{"compound": "trigonal Li6Al3As", "space_group": "P-3m1", "method": "PBE", "formation energy per atom [eV per atom]": -0.37}
{"compound": "hexagonal NbMn6Ga2Ge4", "space_group": "P6/mmm", "method": "PBE", "formation energy per atom [eV per atom]": -0.17}
{"compound": "tetragonal MgPd4Be3", "space_group": "P4/mmm", "method": "r2SCAN", "formation energy per atom [eV per atom]": -0.61}
{"compound": "In4As2Se3", "space_group": "P3m1", "method": "r2SCAN+rVV10", "formation energy per atom [eV per atom]": -0.51}
{"compound": "Y3Fe2B3O12", "space_group": "Ia-3d", "method": "r2SCAN+U", "formation energy per atom [eV per atom]": -2.88}
{"compound": "tetragonal NaCa2GdS4", "space_group": "I4/mmm", "method": "r2SCAN", "formation energy per atom [eV per atom]": -2.27}
{"compound": "CaFe4As2", "space_group": "Cmmm", "method": "r2SCAN", "formation energy per atom [eV per atom]": -0.32}
{"compound": "monoclinic Na2La2SnSe5", "space_group": "C2/m", "method": "r2SCAN+rVV10", "formation energy per atom [eV per atom]": -1.69}